Computed values

r2SCAN+rVV10 gives acetic acid adsorbed on Ru(0001), with a full layer of H in fcc hollows (non-dissociative adsorption, θ = 0.99 nm⁻²) a shortest nonbonded distance from O of the adsorbed species to Ru of the substrate surface of 3.37 Å, a largest Δd(C-O) on adsorption of 0.004 Å, a largest Δd(C-H) on adsorption of 0.002 Å and a largest Δd(O-H) on adsorption of 0.002 Å.